DFT results

| Crystal | Method | Remark | Static dielectric constant |
|---|---|---|---|
| amorphous Ge8S65Te27 | r2SCAN | a learned potential made the glass | 10.7 |
| As–Sb–Se glass (50 at.% As, 14 at.% Sb and 36 at.% Se) | r2SCAN | a learned potential made the glass | 17.1 |
| Si:H glass (24 at.% H, ρ = 2.041 g/cm³) | r2SCAN | a learned potential made the glass | 10.9 |
| ZrTiHfMgOx glass (Zr:Ti:Hf:Mg = 47:31:11:11) | r2SCAN | a learned potential made the glass | 24.0 |
| silicon magnesium oxide glass (Mg/(Si+Mg) = 0.06) | r2SCAN | a learned potential made the glass | 3.97 |
| amorphous Hf93La7 oxynitride with 35% N | r2SCAN | a learned potential made the glass | 23.4 |
| ZnSiGaOx glass (Zn:Si:Ga = 54:30:16) | r2SCAN | a learned potential made the glass | 9.21 |
| SiPAlOx glass (Si:P:Al = 68:26:6) | r2SCAN | a learned potential made the glass | 4.05 |
| amorphous Sb25Ga15Se60 | r2SCAN | a learned potential made the glass | 23.3 |
| amorphous Hf41Zr35Ti24 oxide | r2SCAN | a learned potential made the glass | 22.8 |
| SiBaZrOx glass (Si:Ba:Zr = 56:31:13) | r2SCAN | a learned potential made the glass | 9.79 |
| Sn-Zn-In-O glass (cation ratio Sn:Zn:In = 46:42:12) | r2SCAN | a learned potential made the glass | 14.0 |
| Ag–Si–Se glass (5 at.% Ag, 25 at.% Si and 70 at.% Se) | r2SCAN | a learned potential made the glass | 8.18 |
| AlTiHfOx glass (Al:Ti:Hf = 65:19:16) | r2SCAN | a learned potential made the glass | 13.7 |
| Al-B-O-N glass (cation ratio Al:B = 57:43, N/(N+O) = 0.27) | r2SCAN | a learned potential made the glass | 7.39 |
| SnInSiZnOx glass (Sn:In:Si:Zn = 42:27:25:6) | r2SCAN | a learned potential made the glass | 11.5 |
| lanthanum titanium oxide glass (Ti/(La+Ti) = 0.1) | r2SCAN | a learned potential made the glass | 25.4 |
| AlSiHfTiOx glass (Al:Si:Hf:Ti = 47:21:19:13) | r2SCAN | a learned potential made the glass | 10.1 |
| amorphous Sn51Ga49 oxide | r2SCAN | a learned potential made the glass | 14.1 |
| amorphous In51Zn49 oxide | r2SCAN | a learned potential made the glass | 14.2 |
| Ge–Te–Se glass (32 at.% Ge, 38 at.% Te and 30 at.% Se) | r2SCAN | a learned potential made the glass | 14.7 |
| Ge–S glass (21 at.% Ge and 79 at.% S) | r2SCAN | a learned potential made the glass | 5.34 |
| Ga–Sb–Te glass (23 at.% Ga, 7 at.% Sb and 70 at.% Te) | r2SCAN | a learned potential made the glass | 24.8 |
| HfWLaAlOx glass (Hf:W:La:Al = 51:23:17:9) | r2SCAN | a learned potential made the glass | 17.2 |
| Si-Al-O-N glass (cation ratio Si:Al = 73:27, N/(N+O) = 0.09) | r2SCAN | a learned potential made the glass | 4.81 |
| amorphous Sn50Ge30Ga20 oxide | r2SCAN | a learned potential made the glass | 12.7 |
| amorphous Hf51Zr29Y12Ti8 oxide | r2SCAN | a learned potential made the glass | 21.4 |
| La-Si-O-N glass (cation ratio La:Si = 62:38, N/(N+O) = 0.46) | r2SCAN | a learned potential made the glass | 22.7 |
| SnZrZnInOx glass (Sn:Zr:Zn:In = 35:28:21:16) | r2SCAN | a learned potential made the glass | 18.0 |
| amorphous In87Ge13 oxide | r2SCAN | a learned potential made the glass | 14.6 |
| Sn-In-O glass (cation ratio Sn:In = 51:49) | r2SCAN | a learned potential made the glass | 15.1 |
| Sn-In-Zn-O glass (cation ratio Sn:In:Zn = 53:35:12) | r2SCAN | a learned potential made the glass | 14.8 |